DFT results

Calculations on Pt4GaGe (P4/mmm) with r2SCAN yield an electronic density of states N(EF) with SO coupling of 0.15 per eV per atom. Calculations on Y₄As₃ (R3̄m) with r2SCAN+rVV10 yield a compression modulus of 65 GPa. With r2SCAN+rVV10, we obtain for ReP₂H₈Br₆ (Fm3̄m) a volume of 18.7 Å3/atom. Calculations on Ni₂CoAl (I4/mmm) with r2SCAN yield a DOS at the Fermi level of 0.40 per eV per atom. Calculations on K₃Bi₅(PO₄)₆ (C2/c) with HSE06 yield a calculated energy band gap of 5.62 eV. With r2SCAN+rVV10, we obtain for CeYTe₃ (Cmcm) an Y–Te nearest-neighbor distance of 2.98 Å and a Ce–Te nearest-neighbor distance of 3.16 Å. With r2SCAN, we obtain for Ni₅AgGa₄ (P4/mmm) a Ni-3d N(EF) per eV per Ni atom of 0.55, an Ag-4d N(EF) per eV per Ag atom of 0.060, a Ga-4s N(EF) per eV per Ga atom of 0.044 and a Ga-4p N(EF) per eV per Ga atom of 0.25. With r2SCAN, we obtain for CaNiIr2Al4 (R-3m) a site-resolved magnetic moment (Ca) of 0.05 Bohr magnetons, a site-resolved magnetic moment (Ni) of 0.23 Bohr magnetons and a site-resolved magnetic moment (Ir) of 0.08 Bohr magnetons. With r2SCAN, we obtain for Ac₂Mn₂S₅ (C2/m) a magnitude of the Mn spin magnetic moment with spin-orbit coupling of 4.13 Bohr magnetons. With r2SCAN, we obtain for Sr₃Ag₂In (P4/mmm) an ε1 at 633 nm of -1.3 and an imaginary relative permittivity (2nk) at 633 nm of 8.8. With r2SCAN+rVV10, we obtain for C₁₂H₄Cl₈CrN₂ (C2/c) a ΔE(VB1–VB2) of 0.00 eV. Calculations on Ag₃NpCl₇ (Cm) with r2SCAN+rVV10 yield an electron effective mass m* of 7.10 m_0.